We ran HSE06 on interstitial carbon close to the interface of Al₂O₃ with the (0001) face of 4H-SiC (4.0 Å into the amorphous Al2O3 from interface 2, the C face, (000-1), of 4H-SiC against Al2O3, bonded to 1 Al + 2 O at charge +2, bonded to 5 Al at charge -4, Fermi level at the VBM of 4H-SiC, against graphite) (remark: one site in one model; not converged with the cell's size; not checked against measurements) and found that its E_form(q = +2) is 1.40 eV and its E_form(q = +1) is 2.48 eV.
When an extra hydrogen atom in an interstitial position near the boundary between HfO₂/SiO₂ and the (001) face of Si₀.₅Ge₀.₅ strained to match silicon (0.6 Å into the amorphous SiO2 from interface 1, the upper (001) face of Si0.5Ge0.5 against SiO2, bonded to 1 Ge + 1 Si at charge +1, bonded to 1 Si at charge -1, Fermi level at the VBM of Si0.5Ge0.5, against H2 molecules) is calculated with HSE06 (remark: one site in one model; its rebonding leaves an atom further out short of a bond; not checked against measurements), the E_form(q = 0) is 1.19 eV and the E_form(q = -1) is 1.56 eV.
When interstitial H near the interface of nitrided SiO2 on Si0.75Ge0.25(110) strained to Si (9.5 Å into the Si0.75Ge0.25 from interface 1, bonded to 2 Si at charge +1, bonded to 1 Si at charge -1, Fermi level at the VBM of Si0.75Ge0.25, against H2 molecules) is calculated with r2SCAN (remark: one site in one model; not checked against measurements), the E_form(q = +1) is 1.22 eV, the E_form(q = 0) is 1.65 eV and the E_form(q = -1) is 1.82 eV.
We ran r2SCAN+rVV10//rev-vdW-DF2 on adsorbed NH₂ on CoAl(110) (mixed Al/Co termination, I precoverage 3.3 nm⁻²) (surface cell area 0.91 nm²) (remark: the same calculation in rev-vdW-DF2 missed its lab check on clean surfaces; the slab's lower magnetic state isn't used) and found that its ΔEf [NH₃(g)/H₂(g) reference] is -0.91 eV and its adsorption energy difference from the bare surface (positive if weaker) is -0.18 eV.
When adsorbed SiH₂Cl on NiSi(111) (mixed Ni/Si termination, Cl precoverage 6.9 nm⁻²) (surface cell area 1.16 nm²) is calculated with r2SCAN+rVV10//rev-vdW-DF2 (remark: the same calculation in rev-vdW-DF2 missed its lab check on clean surfaces), the formation energy taking SiH₄(g), HCl(g) and H₂(g) as reference states is -1.34 eV and the adsorption energy difference from the bare surface (positive if weaker) is 0.54 eV.
We ran rev-vdW-DF2 on O-precovered Ru(0001) (9.8 O per nm²) with adsorbed CF (surface cell area 1.02 nm²) (remark: this method missed its lab check on clean surfaces) and found that its formation energy taking CH₄(g), HF(g) and H₂(g) as reference states is 1.73 eV and its adsorption energy difference from the bare surface (positive if weaker) is 0.69 eV.
We ran r2SCAN+rVV10//rev-vdW-DF2 on SiH3SiHSiH3 adsorbed on Co/Si-terminated CoSi(100) precovered with 1.9 (EtCp) per nm² (1.56 nm² cell) (remark: the same calculation in rev-vdW-DF2 missed its lab check on clean surfaces; the slab's lower magnetic state isn't used) and found that its ΔEf [SiH₄(g)/H₂(g) reference] is -3.32 eV.
When Ni(CO)₂ on the Al-terminated (10-11) surface of Ni₂Al₃ is calculated with r2SCAN+rVV10//rev-vdW-DF2 (remark: the same calculation in rev-vdW-DF2 missed its lab check), the formation energy taking Ni(s), CH₄(g), H₂O(g) and H₂(g) as the reference states is 2.24 eV.